| Crystal | Space group | Method | Result |
|---|---|---|---|
| RbN₄Br | I4/mmm | r²SCAN+rVV10 | crystal density 2.42 g/cm³; signed distance to the hull of all other phases (positive above) 59 meV/atom; cohesive energy per atom 4.22 eV atom⁻¹ |
| LiW₂N₄H₃ | Pm | vdW-DF3-opt2 | crystal density 8.88 g/cm³; signed distance to the hull of all other phases (positive above) 21 meV/atom |
| AgTi2(PO4)3 | R-3c | r²SCAN+rVV10 | crystal density 3.52 g/cm³; signed distance to the hull of all other phases (positive above) -23 meV/atom; cohesive energy per atom 5.82 eV atom⁻¹ |
| CsWO₃F | Cmc2₁ | r2SCAN | crystal density 6.34 g/cm³; cohesive energy per atom 5.61 eV atom⁻¹ |
| C15 LaRu2 | Fd-3m | r2SCAN | crystal density 9.97 g/cm³; signed distance to the hull of all other phases (positive above) 62 meV/atom; N(E_F) 1.01 per eV per atom |
| CsCdSb | P6₃/mmc | r²SCAN+rVV10 | crystal density 5.12 g/cm³; signed distance to the hull of all other phases (positive above) 18 meV/atom; cohesive energy per atom 2.15 eV atom⁻¹ |
| Ba2SbF2 | I4/mmm | r²SCAN+rVV10 | crystal density 5.35 g/cm³; signed distance to the hull of all other phases (positive above) 32 meV/atom; cohesive energy per atom 4.79 eV atom⁻¹; N(E_F) 0.20 per eV per atom |
| HgAl2O4 | Fd-3m | r2SCAN | crystal density 6.99 g/cm³; signed distance to the hull of all other phases (positive above) 102 meV/atom; cohesive energy per atom 5.09 eV atom⁻¹ |